DFT results

DD-PBE0 on HSE06 geometries run on beta-Si3N4, Fe_Si, charge 0, spin 2, about Cs symmetry, nucleus: N with 2 Si at 1.73 to 1.74 Å and 1 Fe at 1.81 Å, 1.81 Å from the atom with the most spin (remark: the ground state is unsure; the sign means little, as η is near 1) finished: ¹⁴N NQCC = 3.12 MHz
r²SCAN on HSE06 geometries run on alpha-GaN, Cu_Ga, charge -1, spin 1/2, about Cs symmetry, nucleus: N with 3 Ga at 1.90 to 1.92 Å and 1 Cu at 2.04 Å, 2.04 Å from the atom with the most spin, mean of 2 alike finished: ¹⁴N NQCC = -1.09 MHz, atomic spin population (Voronoi partitioning) = 0.045 electrons
r²SCAN on HSE06 geometries run on Si2N2O [Cmc21], vacancy of Si, charge -3, spin 1/2, about C1 symmetry, nucleus: N with 2 Si at 1.63 to 1.64 Å, 2.77 Å from the atom with the most spin finished: ¹⁴N NQCC = -1.28 MHz, atomic spin population (Voronoi partitioning) = 0.203 electrons
r²SCAN on HSE06 geometries run on wurtzite AlN, C_i, charge +1, spin 1/2, about Cs symmetry, nucleus: N with 4 Al at 1.85 to 1.91 Å, 3.68 Å from the atom with the most spin, mean of 2 alike finished: ¹⁴N NQCC = -0.39 MHz, atomic spin population (Voronoi partitioning) = 0.014 electrons